{"formula": "tetragonal Ta2NbSi", "sg": "I-4, no. 82", "xc": "r2SCAN, from the Fermi surface", "mean plasma frequency [eV]": 1.66}
{"formula": "orthorhombic Lu3BC3", "sg": "Cmcm, no. 63", "xc": "r2SCAN+rVV10, from the Fermi surface", "mean plasma frequency [eV]": 2.18}
{"formula": "tetragonal Mn2RhH", "sg": "I-4m2, no. 119", "xc": "r2SCAN, from the Fermi surface", "mean plasma frequency [eV]": 2.59}
{"formula": "hexagonal MoPo2Te2", "sg": "P-6m2, no. 187", "xc": "r2SCAN+rVV10, from the Fermi surface", "mean plasma frequency [eV]": 4.44}
{"formula": "tetragonal Ru3Rh3Ge8", "sg": "I-4, no. 82", "xc": "r2SCAN, from the Fermi surface", "mean plasma frequency [eV]": 1.94}
{"formula": "trigonal ZrAl4C4", "sg": "P-3m1, no. 164", "xc": "r2SCAN+rVV10, from the Fermi surface", "mean plasma frequency [eV]": 0.78}
{"formula": "hexagonal Pt2SbTe2", "sg": "P63/mmc, no. 194", "xc": "r2SCAN+rVV10, from the Fermi surface", "mean plasma frequency [eV]": 3.76}
{"formula": "orthorhombic Y2Ni2Al", "sg": "Immm, no. 71", "xc": "r2SCAN, from the Fermi surface", "mean plasma frequency [eV]": 3.84}
{"formula": "hexagonal Y5Ru3", "sg": "P63/mcm, no. 193", "xc": "r2SCAN, from the Fermi surface", "mean plasma frequency [eV]": 2.68}
{"formula": "orthorhombic CaRhIn", "sg": "Pnma, no. 62", "xc": "r2SCAN, from the Fermi surface", "mean plasma frequency [eV]": 4.25}
{"formula": "LuNiBC", "sg": "P4/nmm", "xc": "r2SCAN, from the Fermi surface", "mean plasma frequency [eV]": 3.42}
{"formula": "orthorhombic Sr3GeN", "sg": "Pnma, no. 62", "xc": "r2SCAN+rVV10, from the Fermi surface", "mean plasma frequency [eV]": 2.43}
{"formula": "rhombohedral PtIrTe3", "sg": "R-3m, no. 166", "xc": "r2SCAN+rVV10, from the Fermi surface", "mean plasma frequency [eV]": 4.52}
{"formula": "orthorhombic BaIrB", "sg": "Cmce, no. 64", "xc": "r2SCAN, from the Fermi surface", "mean plasma frequency [eV]": 1.78}
{"formula": "CrB-type calcium monosilicide", "xc": "r2SCAN, from the Fermi surface", "mean plasma frequency [eV]": 2.71}
{"formula": "orthorhombic WMn2B4", "sg": "Immm, no. 71", "xc": "r2SCAN, from the Fermi surface", "mean plasma frequency [eV]": 4.60}
{"formula": "CaZnGa4", "sg": "P-6m2", "xc": "PBE, from the Fermi surface", "mean plasma frequency [eV]": 7.00}
{"formula": "monoclinic Sc4CI5", "sg": "C2/m, no. 12", "xc": "r2SCAN+rVV10, from the Fermi surface", "mean plasma frequency [eV]": 1.55}
{"formula": "half-Heusler ZrRuSb", "xc": "r2SCAN, from the Fermi surface", "mean plasma frequency [eV]": 4.12}
{"formula": "triclinic TaNb4Te4", "sg": "P-1, no. 2", "xc": "r2SCAN, from the Fermi surface", "mean plasma frequency [eV]": 1.66}
{"formula": "monoclinic CuTh2Te6", "sg": "Pm, no. 6", "xc": "r2SCAN+rVV10, from the Fermi surface", "mean plasma frequency [eV]": 3.83}
{"formula": "tetragonal Mn3CuAg", "sg": "P4/nmm, no. 129", "xc": "r2SCAN, from the Fermi surface", "mean plasma frequency [eV]": 3.94}
{"formula": "Hf2TiSb", "sg": "I-42m", "xc": "r2SCAN, from the Fermi surface", "mean plasma frequency [eV]": 1.48}
{"formula": "orthorhombic Ba2Ge3Te", "sg": "Cmcm, no. 63", "xc": "r2SCAN+rVV10, from the Fermi surface", "mean plasma frequency [eV]": 4.14}
{"formula": "orthorhombic Ni4Bi13I6", "sg": "Immm, no. 71", "xc": "r2SCAN+rVV10, from the Fermi surface", "mean plasma frequency [eV]": 2.43}
{"formula": "orthorhombic NdYSbTe3", "sg": "Pmm2, no. 25", "xc": "r2SCAN+rVV10, from the Fermi surface", "mean plasma frequency [eV]": 4.87}
{"formula": "tetragonal KCd2As2", "sg": "I4/mmm, no. 139", "xc": "r2SCAN, from the Fermi surface", "mean plasma frequency [eV]": 3.00}
{"formula": "Na6SnSb", "sg": "P-6m2", "xc": "r2SCAN, from the Fermi surface", "mean plasma frequency [eV]": 2.19}
{"formula": "tetragonal Pt5PbGe", "sg": "P4/mmm, no. 123", "xc": "r2SCAN, from the Fermi surface", "mean plasma frequency [eV]": 2.46}
{"formula": "rhombohedral Cs6TlPb8", "sg": "R-3, no. 148", "xc": "r2SCAN, from the Fermi surface", "mean plasma frequency [eV]": 2.08}
{"formula": "orthorhombic Ba6AuInN2", "sg": "Amm2, no. 38", "xc": "r2SCAN, from the Fermi surface", "mean plasma frequency [eV]": 1.81}
{"formula": "orthorhombic LaGaGe7", "sg": "Amm2, no. 38", "xc": "r2SCAN, from the Fermi surface", "mean plasma frequency [eV]": 2.58}